r2SCAN + SOC run on tetragonal La2Ti2O5S2 [I4/mmm] (remark: The undoped crystal's own electrons and holes change the coefficient by 10 μV/K or more up to 10¹⁸ per cm³ at 900 K, and the second set's often at heavier doping and lower temperature too. Those values hang on the gap, and on giving electrons and holes the same relaxation time. r2SCAN usually makes a gap too narrow. HSE06 gives these bands a gap of 1.98 eV) finished: intrinsic carrier density at 600 K = 1.6e+15 cm^-3, intrinsic carrier density at 900 K = 1.4e+17 cm^-3
r2SCAN meta-GGA run on trigonal BaGaTeO6 [P-31c] finished: D(EF) with spin-orbit interaction = 0.69 per eV per atom
r2SCAN + SOC run on La2N2Se [C2/c] (remark: The undoped crystal's own electrons and holes change the coefficient by 10 μV/K or more up to 10¹⁹ per cm³ at 900 K, and the second set's often at heavier doping and lower temperature too. Those values hang on the gap, and on giving electrons and holes the same relaxation time. r2SCAN usually makes a gap too narrow. HSE06 gives these bands a gap of 1.28 eV) finished: intrinsic carrier density at 600 K = 3.4e+16 cm^-3, intrinsic carrier density at 900 K = 1.3e+18 cm^-3
r2SCAN meta-GGA run on NH4CsF2 [Pnma] finished: first moment of the normalized cesium partial phonon density of states = 57 cm^-1, first moment of the normalized nitrogen partial phonon density of states = 620 cm^-1, first moment of the normalized hydrogen partial phonon density of states = 1719 cm^-1, first moment of the normalized fluorine partial phonon density of states = 170 cm^-1